## Ga1 Te2 Tl1 in I4/mcm
DFT-LDA results
formation energy: -0.32 eV per atom

## ordered SnS<sub>1.25</sub>Se<sub>0.75</sub> in P3m1
PET-OMat-S+D3(BJ) (machine-learned potential) results
formation energy: -0.47 eV per atom

## Nb2 Sn1 Te6, isolated sheet
PET-MAD-S 1.6 (machine-learned potential) results
formation energy: -0.37 eV per atom

## Cd1 Mg1 Te3 Zn1 in P3m1
MACE-MPA-0+D3(BJ) (machine-learned potential) results
formation energy: -0.50 eV per atom

## W3GaN in Pm-3m
DFT (r2SCAN) results
remark: doubtful: it includes the strain energy of another functional's geometry
formation energy: 0.15 eV per atom

## As1 H1 Li1 O10 P3 in C2
DFT (r2SCAN) results
remark: doubtful: it includes the strain energy of another functional's geometry
formation energy: -1.93 eV per atom

## Al1 Bi1 O3 in R-3c
DFT (PBE) results
remark: doubtful: it includes the strain energy of another functional's geometry
formation energy: -1.90 eV per atom

## Sc2InAlN4 in P4/mmm
DFT (PBEsol) results
formation energy: -1.23 eV per atom